DFT results

Fe₂ScV in #123, (110) facet, film 6.2 angstroms in thickness by WC (remark: doubtful) → magnetization M 0.39 μB/atom
chromous bromide in #136, (001) facet, film 3.7 angstroms in thickness by r2SCAN+rVV10 → magnetization M 1.33 μB/atom